DFT results

Compound & Space group & Case & Method & Remark & Result \\
\hline
Hg6SeTe5 & P-4m2, no. 115 & - & PET-OMat-S (machine-learned potential) & - & ΔH_f -0.16 eV per atom \\
MgIrNi2C & P4/mmm, no. 123 & - & DFT (PBEsol) & - & ΔH_f -0.15 eV per atom \\
AlHI & Immm, no. 71 & - & DFT (r2SCAN) & doubtful: it relaxed to a cell whose proportions differ from the given one's by over 8% & low-frequency dielectric constant 41.2 \\
LuCuAl & P6_3/mmc, no. 194 & - & BEEF-vdW & - & ΔH_f -0.37 eV per atom \\
RbCdInBr6 & P312 & on the lattice of RbCdInCl6 & DFT (r2SCAN) & without LO-TO splitting & highest phonon wavenumber at q = 0 (without LO–TO splitting) 212 cm⁻¹ \\
CaGeP2 & I-42d, no. 122 & - & r²SCAN-L & - & volume per atom 22.9 Å³/atom \\
Ag2SnSb & R-3m & - & DFT (r2SCAN) & doubtful: it relaxed to a cell whose proportions differ from the given one's by over 8% & volume per atom 23.5 Å³/atom \\
Na2PbSb2 & Ibam, no. 72 & - & PET-OMat-S (machine-learned potential) & - & ΔH_f -0.14 eV per atom \\
Pb2AlTaO6 & Fm-3m, no. 225 & - & OFR2 & - & ΔH_f -2.31 eV per atom \\
LuAgSeTe & R-3m, no. 166 & - & rMS-RPBEl & - & harmonic mean of the directional hole effective masses 0.694 mₑ \\
CuGaI4 & I-4, no. 82 & - & DFT (PBEsol) & without LO-TO splitting & highest phonon wavenumber at q = 0 (without LO–TO splitting) 210 cm⁻¹ \\
HfW3C2As2 & P3m1, no. 156 & - & hybrid DFT (HSE06) & doubtful: it includes the strain energy of another functional's geometry & ΔH_f -0.15 eV per atom \\
HgMg5S3Se3 & P3m1, no. 156 & - & PET-OMat-S+D3(BJ) (machine-learned potential) & - & G_VRH 15.00 GPa; Hill-averaged Young's modulus 41.12 GPa; C11 78.63 GPa; C12 43.52 GPa; C13 37.46 GPa; C33 83.79 GPa \\
Cs5F4Cl & C2/m, no. 12 & +2.25% [100]/[010] shear strain & hybrid DFT (HSE06) & - & theoretical E_g (direct) 6.537 eV \\
KB2BiO6 & R-3, no. 148 & - & SevenNet-l3i5 (machine-learned potential) & - & ΔH_f -1.82 eV per atom \\
Hf2S3Te & P3m1 & - & rVV10 & - & density of electronic states g(E) within roughly 0.2 eV on either side of the Fermi level 0.238 states/eV per atom; G_VRH 18.69 GPa; Hill-averaged Young's modulus 47.66 GPa; C11 109.4 GPa; C12 24.00 GPa; C13 12.99 GPa \\